First-principles data

crystal & case & functional & remark & ²⁷Al principal hyperfine constant A$_{ii}$ (smallest in magnitude) [MHz] & aluminum-27 A-tensor principal value ranked second by magnitude [MHz] & largest-magnitude principal value of the ²⁷Al hyperfine tensor [MHz] \\
\hline
2H-aluminum nitride & nearest-neighbor $\mathrm{Si_{Al}}$–$\mathrm{Hf_{Al}}$ pair, charge +1, spin 1/2, about C1 symmetry, nucleus: Al with 4 N at 1.86 to 1.89 Å, 3.18 Å from the atom with the most spin & HSE06 & sensitive to the k-mesh; the isotropic part lacks core polarization & 30.4 & 30.7 & 37.1 \\